Simulation summary

## tetragonal BaPd2PAs [P4mm], strained +4.5% in shear between [001] and [100]
WC results
density of states N(E) averaged over approximately E_F ± 0.2 eV: 0.387 states/eV per atom

## rhombohedral YInGa2O6 (yttrium indium gallium oxide) [R3]
PBEsol results
remark: doubtful
reciprocal of the direction-averaged inverse hole effective mass: 3.402 m₀

## WHf3S4Te4 [P3m1]
PBE results
density of states N(E) averaged over approximately E_F ± 0.4 eV: 0.537 states/eV per atom

## alpha-PbO2-type TiO2, under uniaxial strain of +1% in the [001] direction
HSE06 results
theoretical smallest direct gap: 4.255 eV
experimental value: unstrained TiO2 (anatase, I41/amd): smallest direct gap 3.5 eV

## cubic MoOS [F-43m]
PBE results
a: 5.527 Å
volumetric mass density: 5.664 g/cm³
mean NN distance: 2.393 Å
distance from molybdenum to the closest atom in its first coordination shell: 2.393 Å
distance from molybdenum to the furthest atom in its first coordination sphere: 2.393 Å

## tetragonal WIrO6 (tungsten iridium oxide) [P4/mmm], under uniaxial strain of +2.4% in the [001] direction
PET-OMat-S (machine-learned potential) results
strain energy: 12.46 meV atom⁻¹
uniaxial stress σ (positive in tension): 11.35 GPa

## orthorhombic YGa2N3 (yttrium gallium nitride) [Immm]
rev-vdW-DF2 results
volume: 12 Å3/atom

## tetragonal ScSb2S4I [P4/mmm]
PET-MAD-S 1.6 (machine-learned potential) results
formation energy: -0.7 eV atom⁻¹